amorphous InGaZnO4, H atom (of a hydroxyl; nearest O at 0.988 and 1.82 Å; its O has Ga at 1.98 Å (which has 5 O), In at 2.14 Å (6 O)) at interstitial H (charge -1; as a hydroxyl; nearest metals Ga at 2.5 Å, In at 2.6 Å, Zn at 2.8 Å, Zn at 2.9 Å and In at 3.1 Å); LAK on r²SCAN geometries (remark: such values missed their lab check, which had only other elements; a learned potential made the glass; it may ionize in a larger cell; metals trap two of the electrons, and in HSE06 such forms are almost never as stable as charge +1); ²H NMR quadrupolar coupling parameter C_Q: 0.222 MHz; electric field gradient asymmetry parameter: 0.08
the aqueous cleavage of the Ga-As bond of Ga(OH)2(H2O)-AsH2 (a cluster model of GaAs) by OH⁻, 6 further explicit waters, etchant at 1 mol/L, hydrolysis; PBE0-D3(BJ)/SMD//B3LYP-D4 (remark: this method missed its lab check; the change with temperature is unreliable; rough, as its top isn't a saddle; the metal has fewer neighbors than in many solids, so may react far more easily than its film; the metal may hold too few waters; ωB97M-V's barriers on metals are below measured ones); base-10 logarithm of the per-bond Eyring rate in s⁻¹ at 80 °C and an etchant concentration of 1 mol L⁻¹: 2.0
hydroxylated α-cristobalite SiO2(101) (single silanols, 4.9 OH/nm²), band of the Si-O stretch of O bonded to Hf and Si (mixed with the Hf-O stretch of O bonded to Hf and Si; one mode per cell) at the reacting site before the step O-HfCl3* + H2O → O-HfCl2(OH)* + HCl (earlier: HfCl4 binds at O-H and loses Cl as HCl), 1.6 nm² per periodic cell; rev-vdW-DF2 (remark: not checked against measurements); out-of-plane IR intensity per cell: 320 km/mol
reaction acac* → CH3C(O)CHC(CH2)O* + H* on Si-terminated IrSi(011) (axes b < a < c), acac: acetylacetonate; harmonic transition-state theory on optB88-vdW//rev-vdW-DF2 (remark: the same calculation in rev-vdW-DF2 missed its lab check on barriers); log10 of the rate constant of the forward reaction in s⁻¹ at 200 °C: 11.4; log10 of the rate constant of the forward reaction in s⁻¹ at 300 °C: 11.9; log10 of the rate constant of the forward reaction in s⁻¹ at 400 °C: 12.2; log10 of the reverse rate constant in s⁻¹ at 300 °C, per site at unit coverages: 9.9
V_O-2H complex in a-InZnO with In:Zn = 1:5, averaged over sites; HSE06 (relaxed in HSE06) (remark: a learned potential made the glass; not checked against measurements); energy of reaction per H for incorporation of H from H2 gas into the vacancy, q = 0 before and 0 after filling, EF at CBM (negative = exothermic): 0.01 eV; energy of reaction per H for incorporation of H from H2 gas into the vacancy, q = +2 before and 0 after filling, EF at CBM (negative = exothermic): 0.13 eV
bare (111)-oriented iridium surface, Cl atom (in Cl3Hf; bonded to Hf; one of 2 alike) of the adsorbed product of the step HfCl4 → HfCl3* + Cl*, adsorbed at an areal density of 0.98/nm²; RPBE ΔSCF on r²SCAN+rVV10 geometries (remark: its lab check passed, but had no case like this; the product may have lower forms); binding energy of the Cl 2p3/2 photoemission line (zero at the Fermi level, calibrated using one measured line): 198.22 eV
BH2N(CH3)2* → N(CH3)2* + BH2* on Mo(321); harmonic transition-state theory on rev-vdW-DF2 (remark: this method missed its lab check on barriers); log10 of the rate constant of the forward reaction in s⁻¹ at 200 °C: 4.6; log10 of the rate constant of the forward reaction in s⁻¹ at 300 °C: 6.2; log10 of the rate constant of the forward reaction in s⁻¹ at 400 °C: 7.4; log10 of the reverse rate constant in s⁻¹ at 300 °C, per site at unit coverages: -0.5; log10 of the reactive uptake coefficient per gas-surface collision at T = 300 °C: 0.0
NCH2CHN(a) → NCHCHN(a) + H(a) on NiAl(110)-Al/Ni; harmonic transition-state theory on rev-vdW-DF2 (remark: this method missed its lab check on barriers); log10 of the rate constant of the forward reaction in s⁻¹ at 200 °C: 4.7; log10 of the rate constant of the forward reaction in s⁻¹ at 300 °C: 6.2; log10 of the rate constant of the forward reaction in s⁻¹ at 400 °C: 7.3; log10 of the reverse rate constant in s⁻¹ at 300 °C, per site at unit coverages: 3.9